- C7H13N3O3 in P2_1, No. 4: r2SCAN+rVV10 stiffness matrix element C46 -0.1 GPa
- Ga6CaSe10 in C2, No. 5: r2SCAN+rVV10 density of states effective mass for electrons 0.21 m_0, effective density of states at the conduction band edge at 300 K 2.4e+18 per cm³, spacing of the two lowest CBs 0.57 eV, effective hole mass 2.8 m_0, density of states effective mass of holes 3.3 m_0, Nv at 300 K 1.5e+20 per cm³
- In7Mg5Sr in Imm2, No. 44: r²SCAN Bader partial charge averaged over Sr sites 1.34 e, Bader partial charge averaged over Mg sites 1.39 e, Bader partial charge averaged over In sites -1.18 e
- Ba2Mg6Zn3 in P-62m: r²SCAN ρλ product along the least favorable axis 25.1 ×10⁻¹⁶ Ω m²
- Hf2Ir2Sn in P4/mbm: r²SCAN (remark: metallic, and in good metals electrons carry most of the heat) bulk modulus divided by modulus of rigidity 2.52, P-wave velocity VP 4.25 km/s, transverse wave speed cT 2.16 km/s, Debye sound velocity vD 2.42 km/s, θ_Debye 272 K, minimum lattice thermal conductivity 0.68 W m-1 K-1
- Ni2Mn3NbP6O24 in P1, No. 1: r2SCAN+U number of electrons in occupied 3p states per P atom 1.0, centroid of the occupied P 3p PDOS (E_VBM = 0) -6.18 eV, number of electrons in occupied 2p states per O atom 5.0, centroid of the occupied O 2p PDOS (E_VBM = 0) -4.03 eV
- InSc2IO8 in Cmmm, No. 65: r²SCAN Bader partial charge averaged over Sc sites 2.15 e, Bader partial charge averaged over In sites 2.02 e, Bader partial charge averaged over I sites 3.71 e, Bader partial charge averaged over O sites -1.25 e
- Al5Ir6Sc in Immm, No. 71: r²SCAN E_form -1.05 eV atom⁻¹
- IrPaNiO6 in P4_2nm, No. 102: r2SCAN+U absolute local spin moment on Ni including SOC 1.67 Bohr magnetons, absolute local spin moment on Ir including SOC 0.71 Bohr magnetons
- DyLiRb2Br6 in Fm-3m, No. 225: r2SCAN+rVV10 effective mass of electrons 1.50 m_0
- SnPd3La4 in Pmm2, No. 25: r²SCAN number of electrons in occupied 5d states per La atom 2.0, lanthanum 5d band centre (filled states only, Fermi level at zero) -2.02 eV, number of electrons in occupied 4f states per La atom 0.2, lanthanum 4f band centre (filled states only, Fermi level at zero) -1.89 eV, number of electrons in occupied 4d states per Pd atom 9.2, palladium 4d band centre (filled states only, Fermi level at zero) -3.30 eV
- AlCuCl5 in C2/c, No. 15: HSE theoretical band gap 2.44 eV
- YCuZrS4 in Imma: r2SCAN with spin–orbit coupling r2SCAN gap with SOC 0.14 eV
- ScCuAs2 in P4/nmm: r²SCAN E_form -0.79 eV atom⁻¹
- YBa2Se3 in C2/m, No. 12: r2SCAN+rVV10 intensity reflection coefficient at 450 nm 14 %, intensity reflection coefficient at 550 nm 10 %, intensity reflection coefficient at 633 nm 5 %, intensity reflection coefficient at 650 nm 4 %
- aluminium (Al) in P-62m, No. 189: r²SCAN Al–Al nearest-neighbor distance 2.72 Å
- IrCaSiN in P4/nmm, No. 129: r²SCAN (remark: metallic, and in good metals electrons carry most of the heat) bulk modulus divided by modulus of rigidity 2.02, P-wave velocity VP 5.70 km/s, transverse wave speed cT 3.11 km/s, Debye sound velocity vD 3.47 km/s, θ_Debye 411 K, minimum lattice thermal conductivity 1.1 W m-1 K-1
- CaAu4ZnAl2 in R-3m: r²SCAN E_form -0.47 eV atom⁻¹
- TlAc2CaN in P4/mmm, No. 123: r2SCAN+rVV10 absorption cross section per unit volume of a small sphere in water from 400 to 700 nm 17 μm²/μm³, absorption cross section per unit volume of a small sphere in water from 700 to 1350 nm 5.7 μm²/μm³
- aluminum orthoarsenate (AlAsO4) in I-4, No. 82: r2SCAN shifted to the HSE06 gap photon energy at which the direct absorption coefficient reaches 1 μm⁻¹ 7.33 eV, theoretical blueshift of the absorption onset from the bandgap 0.72 eV, photon energy at which the direct absorption coefficient reaches 10 μm⁻¹ 7.59 eV, direct contribution to the absorption coefficient at 589 nm 0.00 per μm, ideal solar cell efficiency for a 0.5 μm thick absorber with direct absorption only 0.0 %
- MnHgBr3 in C2/m, No. 12: r2SCAN+U+rVV10 shifted to the HSE06 gap photon energy at which the direct absorption coefficient reaches 1 μm⁻¹ 3.28 eV, theoretical blueshift of the absorption onset from the bandgap 0.08 eV, photon energy at which the direct absorption coefficient reaches 10 μm⁻¹ 3.65 eV, direct contribution to the absorption coefficient at 589 nm 0.00 per μm, ideal solar cell efficiency for a 0.5 μm thick absorber with direct absorption only 2.3 %
- Y8GaAs3Se4 in R-3m: r²SCAN imaginary part of the interband dielectric function at 3 eV 7.7, imaginary part of the interband dielectric function at 5 eV 7.6
- SnNaBrCl2 in P2_1/m, No. 11: r2SCAN+rVV10 effective mass of electrons in the layer plane 0.52 m_0, density of states effective mass for electrons 1.3 m_0, effective density of states at the conduction band edge at 300 K 3.7e+19 per cm³, spacing of the two lowest CBs 0.54 eV, effective hole mass 1.1 m_0, in-plane hole mass 1.1 m_0
- VCa2O3 in Immm, No. 71: r2SCAN+U V–O nearest-neighbor distance 2.22 Å, Ca–O nearest-neighbor distance 2.30 Å
- Sc2BiN in P4/nmm: r²SCAN density of electronic states at εF 0.096 per eV per atom
- InMgSr3 in Cmcm, No. 63: r²SCAN average Bader volume of Sr 28.0 Å^3, average Bader volume of Mg 49.3 Å^3, average Bader volume of In 60.7 Å^3
- ZrAgTlF6 in P312, No. 149: r²SCAN Zr–F nearest-neighbor distance 2.02 Å, Ag–F nearest-neighbor distance 2.47 Å, Tl–F nearest-neighbor distance 2.80 Å
- GaAu3Y4 in Pmm2, No. 25: r²SCAN theoretical band gap 0.00 eV
- AuPI3 in P-1, No. 2: r2SCAN+rVV10 P–P nearest-neighbor distance 2.18 Å, Au–P nearest-neighbor distance 2.36 Å, P–I nearest-neighbor distance 2.67 Å, Au–I nearest-neighbor distance 2.73 Å, I–I nearest-neighbor distance 2.85 Å
- Ti4ZnBi in Cmmm: r²SCAN free-carrier plasma energy without interband screening 3.14 eV, minimum principal-axis bare plasma energy ħω_p,min 2.45 eV, position of the lowest plasmon resonance 16.69 eV, solar absorptivity of the opaque material 47 %, visible transmittance T_vis at a film thickness of 10 nm 24 %, width of the hyperbolic region 0.00 eV
- Ga12Cu6Ca in R-3m, No. 166: r²SCAN imaginary part of the interband dielectric function at 0.5 eV 174, imaginary part of the interband dielectric function at 0.75 eV 104, imaginary part of the interband dielectric function at 1 eV 82, imaginary part of the interband dielectric function at 1.25 eV 71, imaginary part of the interband dielectric function at 1.5 eV 54, imaginary part of the interband dielectric function at 2 eV 29
- MnV2Si6 in C222, No. 21: r²SCAN (remark: metallic, and in good metals electrons carry most of the heat) bulk modulus divided by modulus of rigidity 1.13, P-wave velocity VP 8.95 km/s, transverse wave speed cT 5.70 km/s, Debye sound velocity vD 6.27 km/s, θ_Debye 813 K, minimum lattice thermal conductivity 2.1 W m-1 K-1